Calculated properties

formula, space group, case, theory, remark, result
WMo3Se4Te4, Cm, "sheet, 1 layer", HSEsol, doubtful, electron affinity 4.00 eV
TaMo2S6, -, sheet, HSE, -, electron work function 6.07 eV